| Compound | Space group | Case | Theory | Result |
|---|---|---|---|---|
| CoPt3Si8 | Cmmm | - | DFT-PBEsol | density of states within about 0.4 eV of the Fermi level 0.186 states/eV per atom |
| Ba2Cu3Ag | Cm | - | DFT (r2SCAN) | density of states within about 0.4 eV of the Fermi level 0.431 states/eV per atom; highest zone-centre vibration of the computed cell 161.6 cm⁻¹; energy of mixing from BaAg2 and BaCu2 in the P6/mmm structure 10.26 meV/atom |
| TiNb2 | I4/mmm | - | AM05 | density of states within about 0.4 eV of the Fermi level 1.608 states/eV per atom |
| Mg2Sc2Cu | I4/mmm, no. 139 | - | SCAN+rVV10 | density of states within about 0.4 eV of the Fermi level 0.772 states/eV per atom |
| ordered SrRu2Si0.5Ge1.5 | Amm2, no. 38 | - | DFT (r2SCAN) | density of states within about 0.4 eV of the Fermi level 0.424 states/eV per atom; highest zone-centre vibration of the computed cell 400.1 cm⁻¹; energy of mixing from SrRu2Ge2 and SrRu2Si2 in the I4/mmm structure -3.895 meV/atom |
| K3WS4 | I-43m, no. 217 | - | DFT (LDA) | density of states within about 0.4 eV of the Fermi level 0.495 states/eV per atom |
| Ga2AlN2As | P3m1 | on the lattice of Ga2AlN2P | DFT (r2SCAN) | density of states within about 0.4 eV of the Fermi level 0.097 states/eV per atom |
| Ag4In | I4/m, no. 87 | - | hybrid DFT (HSE06) | density of states within about 0.4 eV of the Fermi level 0.246 states/eV per atom |
| ordered VSe1.25S0.75 | Cm, no. 8 | - | r²SCAN+D3(BJ) | density of states within about 0.4 eV of the Fermi level 0.479 states/eV per atom; spin polarisation near the Fermi level 67.26 %; highest zone-centre vibration of the computed cell 396.3 cm⁻¹; largest spin moment on one atom 1.219 μB; energy of mixing from VSe2 and VS2 in the R-3m structure -4.778 meV/atom |
| Mg3NiPd2 | P4/mmm, no. 123 | - | DFT-PBEsol | density of states within about 0.4 eV of the Fermi level 0.349 states/eV per atom; highest zone-centre vibration of the computed cell 321.8 cm⁻¹ |
| ScCo2NiC | P4/mmm, no. 123 | - | DFT (r2SCAN) | density of states within about 0.4 eV of the Fermi level 0.632 states/eV per atom |
| V3Cr2W7 | Immm, no. 71 | +3.6% biaxial (100) strain at constant perpendicular cell length | HSE12s | density of states within about 0.4 eV of the Fermi level 0.478 states/eV per atom; energy relative to the unstrained cell 70.48 meV/atom; mean in-plane stress, positive in tension 20.11 GPa |